compound; space group; system; method; ionization potential [eV]
mercuric sulfate(100) surface; Pmn2_1, orthorhombic; 13.1 Å thick; PBE; 7.54
Ga2Al3PSb4(11-20) surface; R3m, rhombohedral; 6.4 Å thick; r2SCAN; 5.15